According to DFT (PBEsol), a neutral Zr vacancy in ZrO2 [Pca21] (24-atom cell) has a mean radial displacement of the defect's first coordination shell (positive outward) of 0.256 Å and a largest displacement of a host atom of 0.920 Å.

At the DFT (r2SCAN) level, a neutral In vacancy defect in GaIn₃N₄ (gallium indium nitride) [P4̄3m] (32-atom simulation cell, with respect to the elemental phases) shows a formation enthalpy of 6.16 eV.